Q: What does PET-MAD-S 1.6 (machine-learned potential) give for tetragonal Pd8Zn [I4/mmm, no. 139]?
A: The modulus of rigidity (Hill average) is 41.19 GPa, the modulus of elasticity (Hill average) is 114.2 GPa, the elastic modulus C11 is 242.8 GPa, the elastic modulus C12 is 108.1 GPa, the elastic modulus C13 is 154.2 GPa and the elastic modulus C33 is 192.5 GPa.

Task: estimate the SevenNet-0 (machine-learned potential) result for cubic Cs3OI [Pm-3m, no. 221].
Answer: modulus of rigidity (Hill average) 7.15 GPa, modulus of elasticity (Hill average) 18.32 GPa, elastic modulus C11 24.37 GPa, elastic modulus C12 8.75 GPa, elastic modulus C44 6.74 GPa and ν_H 0.281

Task: estimate the PET-OMat-S (machine-learned potential) result for rhombohedral ZnAl4As4Se [R3m, no. 160].
Answer: modulus of rigidity (Hill average) 37.62 GPa, modulus of elasticity (Hill average) 94.26 GPa, elastic modulus C11 120.4 GPa, elastic modulus C12 38.15 GPa, elastic modulus C13 31.37 GPa and elastic modulus C33 129.5 GPa

Q: What does PET-MAD-S 1.6+D3(BJ) (machine-learned potential) give for triclinic CsSnGaF6 [P1, no. 1]?
A: The modulus of rigidity (Hill average) is 13.13 GPa, the modulus of elasticity (Hill average) is 33.23 GPa, the ν_H is 0.266, the longitudinal wave speed c_L in a polycrystal is 3.007 km/s, the v_t (polycrystal) is 1.699 km/s and the θ_D from the mean sound velocity is 216.0 K.

Q: What does PET-OMat-S (machine-learned potential) give for tetragonal LaHfIr2 [P4/mmm, no. 123]?
A: The modulus of rigidity (Hill average) is 43.86 GPa, the modulus of elasticity (Hill average) is 119.2 GPa, the elastic modulus C11 is 196.8 GPa, the elastic modulus C12 is 100.0 GPa, the elastic modulus C13 is 105.0 GPa and the elastic modulus C33 is 268.6 GPa.

Q: What does PET-OMat-S (machine-learned potential) give for AuGePSe [R3m]?
A: The modulus of rigidity (Hill average) is 14.12 GPa, the modulus of elasticity (Hill average) is 39.25 GPa, the elastic modulus C11 is 68.33 GPa, the elastic modulus C12 is 43.43 GPa, the elastic modulus C13 is 55.47 GPa and the elastic modulus C33 is 121.6 GPa.

Task: estimate the PET-OMat-S (machine-learned potential) result for trigonal In4Al2AsSb5 [P3m1, no. 156].
Answer: modulus of rigidity (Hill average) 21.19 GPa, modulus of elasticity (Hill average) 54.61 GPa, elastic modulus C11 76.06 GPa, elastic modulus C12 29.91 GPa, elastic modulus C13 23.80 GPa and elastic modulus C33 80.39 GPa

Q: What does SevenNet-l3i5 (machine-learned potential) give for hexagonal Ti2AgPtGa2 [P-6m2, no. 187]?
A: The modulus of rigidity (Hill average) is 21.42 GPa, the modulus of elasticity (Hill average) is 60.98 GPa, the elastic modulus C11 is 196.4 GPa, the elastic modulus C12 is 168.0 GPa, the elastic modulus C13 is 97.41 GPa and the elastic modulus C33 is 139.5 GPa.

Task: estimate the PET-OMat-S (machine-learned potential) result for orthorhombic Ni5AuPd2 [Cmmm, no. 65].
Answer: modulus of rigidity (Hill average) 64.10 GPa, modulus of elasticity (Hill average) 171.7 GPa, highest Γ-point phonon frequency of the simulation cell 259.4 1/cm, ΔH_mix relative to Ni3Pd (I4/mmm) and Au3Pd (I4/mmm) 50.13 meV atom⁻¹, ν_H 0.340 and longitudinal wave speed c_L in a polycrystal 4.833 km/s

Q: What does Stillinger-Weber (force field) give for trigonal HgZn5Se2Te4 [P3m1, no. 156]?
A: The modulus of rigidity (Hill average) is 23.43 GPa, the modulus of elasticity (Hill average) is 62.10 GPa, the elastic modulus C11 is 90.40 GPa, the elastic modulus C12 is 44.96 GPa, the elastic modulus C13 is 41.01 GPa and the elastic modulus C33 is 97.62 GPa.

Q: What does PET-OMat-S (machine-learned potential) give for ScCu4Zn [F-43m]?
A: The modulus of rigidity (Hill average) is 50.50 GPa, the modulus of elasticity (Hill average) is 131.6 GPa, the elastic modulus C11 is 165.9 GPa, the elastic modulus C12 is 83.67 GPa, the elastic modulus C44 is 57.93 GPa and the ν_H is 0.303.

Q: What does GGA-PBEsol give for Rb3Cr3Te5S [Cm]?
A: The modulus of rigidity (Hill average) is 21.10 GPa, the modulus of elasticity (Hill average) is 53.48 GPa, the highest Γ-point phonon frequency of the simulation cell is 251.5 1/cm, the largest single-site spin moment (m_max) is 2.983 Bohr magnetons, the ΔH_mix relative to RbCrS2 (R3m) and RbCrTe2 (R3m) is 28.24 meV atom⁻¹ and the ν_H is 0.267.

Q: What does GGA-PBEsol give for MoNi6Zn [P4/mmm]?
A: The modulus of rigidity (Hill average) is 107.7 GPa, the modulus of elasticity (Hill average) is 278.9 GPa, the elastic modulus C11 is 324.7 GPa, the elastic modulus C12 is 177.3 GPa, the elastic modulus C13 is 180.7 GPa and the elastic modulus C33 is 308.1 GPa.

Q: What does GGA-PBEsol give for rhombohedral AgAlSe2 [R-3m, no. 166]?
A: The modulus of rigidity (Hill average) is 14.89 GPa, the modulus of elasticity (Hill average) is 41.35 GPa, the elastic modulus C11 is 88.50 GPa, the elastic modulus C12 is 28.95 GPa and the elastic modulus C13 is 34.43 GPa.

Q: What does MACE-MPA-0 (machine-learned potential) give for monoclinic Zn8S6TeSe [Pm, no. 6]?
A: The modulus of rigidity (Hill average) is 29.12 GPa, the modulus of elasticity (Hill average) is 75.71 GPa, the ν_H is 0.300, the longitudinal wave speed c_L in a polycrystal is 4.812 km/s, the v_t (polycrystal) is 2.572 km/s and the θ_D from the mean sound velocity is 306.5 K.

Q: What does GGA-PBEsol give for tetragonal Ca3Ti2O7 [I4/mmm, no. 139]?
A: The modulus of rigidity (Hill average) is 92.30 GPa, the modulus of elasticity (Hill average) is 233.0 GPa, the elastic modulus C11 is 314.1 GPa, the elastic modulus C12 is 77.07 GPa and the elastic modulus C13 is 97.82 GPa.

Task: estimate the PET-OMat-S (machine-learned potential) result for tetragonal AgCuZnTiSe4 [I-4, no. 82].
Answer: modulus of rigidity (Hill average) 13.75 GPa, modulus of elasticity (Hill average) 38.14 GPa, elastic modulus C11 69.99 GPa, elastic modulus C12 51.29 GPa, elastic modulus C13 49.60 GPa and elastic modulus C33 66.90 GPa

Task: estimate the Stillinger-Weber (force field) result for monoclinic CdHg3Zn2Se6 [Cm, no. 8].
Answer: modulus of rigidity (Hill average) 22.87 GPa, modulus of elasticity (Hill average) 60.51 GPa, highest Γ-point phonon frequency of the simulation cell 312.9 1/cm, ΔH_mix relative to Hg2ZnSe3 (P3m1) and Cd2ZnSe3 (P3m1) 0.149 meV atom⁻¹, ν_H 0.323 and longitudinal wave speed c_L in a polycrystal 3.535 km/s

Task: estimate the r2SCAN meta-GGA result for triclinic Ag4TeS7 [P1, no. 1].
Answer: modulus of rigidity (Hill average) 11.28 GPa, modulus of elasticity (Hill average) 30.21 GPa, highest Γ-point phonon frequency of the simulation cell 444.9 1/cm, ν_H 0.339, longitudinal wave speed c_L in a polycrystal 3.115 km/s and v_t (polycrystal) 1.536 km/s

Task: estimate the MACE-MPA-0 (machine-learned potential) result for rhombohedral TaV2C2 [R-3m, no. 166].
Answer: modulus of rigidity (Hill average) 126.3 GPa, modulus of elasticity (Hill average) 325.1 GPa, elastic modulus C11 451.5 GPa, elastic modulus C12 127.3 GPa, elastic modulus C13 166.3 GPa and elastic modulus C33 470.9 GPa

Q: What does MACE-MPA-0 (machine-learned potential) give for monoclinic Ta2VMnCo2 [C2/m, no. 12]?
A: The modulus of rigidity (Hill average) is 78.34 GPa, the modulus of elasticity (Hill average) is 207.6 GPa, the ν_H is 0.325, the longitudinal wave speed c_L in a polycrystal is 4.981 km/s, the v_t (polycrystal) is 2.536 km/s and the θ_D from the mean sound velocity is 357.0 K.

Q: What does PET-OMat-S (machine-learned potential) give for tetragonal VHfTaO6 [P42nm, no. 102]?
A: The modulus of rigidity (Hill average) is 83.96 GPa, the modulus of elasticity (Hill average) is 221.7 GPa, the elastic modulus C11 is 263.9 GPa, the elastic modulus C12 is 180.8 GPa, the elastic modulus C13 is 142.0 GPa and the elastic modulus C33 is 412.4 GPa.

Q: What does PET-OMAD-S (machine-learned potential) give for Pb4MgS3Se2 [I4mm]?
A: The modulus of rigidity (Hill average) is 19.42 GPa, the modulus of elasticity (Hill average) is 51.54 GPa, the elastic modulus C11 is 84.01 GPa, the elastic modulus C12 is 54.06 GPa, the elastic modulus C13 is 13.33 GPa and the elastic modulus C33 is 117.3 GPa.

Q: What does SevenNet-l3i5 (machine-learned potential) give for tetragonal Mo3Au2 [I4/mmm, no. 139]?
A: The modulus of rigidity (Hill average) is 38.22 GPa, the modulus of elasticity (Hill average) is 107.7 GPa, the elastic modulus C11 is 208.0 GPa, the elastic modulus C12 is 197.2 GPa, the elastic modulus C13 is 166.3 GPa and the elastic modulus C33 is 324.4 GPa.

Task: estimate the optPBE-vdW result for monoclinic Ag2HgGeS3Te [Cm, no. 8].
Answer: modulus of rigidity (Hill average) 12.75 GPa, modulus of elasticity (Hill average) 34.35 GPa, ν_H 0.347, longitudinal wave speed c_L in a polycrystal 3.096 km/s, v_t (polycrystal) 1.500 km/s and θ_D from the mean sound velocity 169.2 K

Task: estimate the r2SCAN meta-GGA result for orthorhombic BaS3 [Cmcm, no. 63].
Answer: modulus of rigidity (Hill average) 9.44 GPa, modulus of elasticity (Hill average) 24.94 GPa, ν_H 0.321, longitudinal wave speed c_L in a polycrystal 3.352 km/s and v_t (polycrystal) 1.722 km/s

Task: estimate the MACE-MPA-0 (machine-learned potential) result for SrB2C2 [P4/mbm].
Answer: modulus of rigidity (Hill average) 81.41 GPa, modulus of elasticity (Hill average) 204.3 GPa, elastic modulus C11 372.9 GPa, elastic modulus C12 189.9 GPa, elastic modulus C13 33.12 GPa and elastic modulus C33 166.3 GPa

Q: What does PET-OMat-S (machine-learned potential) give for trigonal SrSi2 [P-3m1, no. 164]?
A: The modulus of rigidity (Hill average) is 38.43 GPa, the modulus of elasticity (Hill average) is 93.04 GPa, the ΔE (vs. I41/amd phase) is 6.96 meV atom⁻¹, the ν_H is 0.210, the longitudinal wave speed c_L in a polycrystal is 5.573 km/s and the v_t (polycrystal) is 3.375 km/s.

Task: estimate the SevenNet-l3i5 (machine-learned potential) result for tetragonal MgCa4O5 [I4/m, no. 87].
Answer: modulus of rigidity (Hill average) 71.26 GPa, modulus of elasticity (Hill average) 174.8 GPa, elastic modulus C11 201.7 GPa, elastic modulus C12 60.90 GPa, elastic modulus C13 60.04 GPa and elastic modulus C33 193.2 GPa

Q: What does Stillinger-Weber (force field) give for trigonal Zn6SSeTe4 [P3m1, no. 156]?
A: The modulus of rigidity (Hill average) is 29.78 GPa, the modulus of elasticity (Hill average) is 78.95 GPa, the elastic modulus C11 is 129.8 GPa, the elastic modulus C12 is 64.25 GPa, the elastic modulus C13 is 47.89 GPa and the elastic modulus C33 is 106.8 GPa.

Task: estimate the GGA-PBEsol result for rhombohedral CsRbPtH2 [R3m, no. 160].
Answer: modulus of rigidity (Hill average) 4.81 GPa, modulus of elasticity (Hill average) 12.95 GPa, elastic modulus C11 21.91 GPa, elastic modulus C12 12.92 GPa and elastic modulus C13 8.43 GPa

Task: estimate the MACE-MPA-0 (machine-learned potential) result for Cu2ZnSnSe2S2 [Cmm2].
Answer: modulus of rigidity (Hill average) 22.18 GPa, modulus of elasticity (Hill average) 59.11 GPa, highest Γ-point phonon frequency of the simulation cell 278.5 1/cm, ΔH_mix relative to Cu2ZnSnS4 (P-42m) and Cu2ZnSnSe4 (P-42m) 5.051 meV atom⁻¹, ν_H 0.332 and longitudinal wave speed c_L in a polycrystal 4.200 km/s